First-principles data

1. trigonal Bi2Te3 (P-3m1, #164): HSE06 theoretical VBM–CBM gap 0.87 eV; vs measured: Bi2Te3 (tellurobismuthite, R-3m): band gap 0.15 eV
2. monoclinic CuNbI2Cl6 (Cm, #8): r2SCAN+rVV10 magnetic moment 0.00 μ_B/atom
3. Th3Pt3As4 (I-43d): r2SCAN+rVV10 ΔH_f -1.31 eV per atom
4. orthorhombic LuNiP (Pnma, #62): r2SCAN modulus of rigidity 81 GPa, tensile modulus 206 GPa
5. orthorhombic Cu2SiS3 (Cmc21, #36): r2SCANh magnetic moment 0.00 μ_B/atom
6. orthorhombic Ti3Cu2Si3 (Cmcm, #63): PBE ΔH_f -0.57 eV per atom
7. LaAcNiO4 (I4mm): r2SCAN theoretical direct band gap 1.67 eV
8. orthorhombic Na2SiO3 (Cmc21, #36): r2SCAN+rVV10 ρ 2.68 g/cm^3, energy relative to competing phases -52 meV atom⁻¹, E_coh per atom 5.19 eV per atom; vs measured: density 2.61 g/cm³ (orthorhombic, 293 K)
9. NaCrO3 (Pnma): r2SCAN+U highest magnetic moment on any atom 0.88 μ_B, magnetization 0.00 T, ferromagnetic stabilization energy relative to the lowest competing magnetic order -22.3 meV per magnetic atom
10. monoclinic FeTiGeO5 (Cc, #9): r2SCAN+U atomic volume 12.2 Å3/atom
11. trigonal Li2Ba6Cd2S9 (P3m1, #156): PBEsol ΔH_f -1.64 eV per atom
12. trigonal CsNaRe2O8 (P-3m1, #164): r2SCAN ρ 4.28 g/cm^3, E_coh per atom 5.30 eV per atom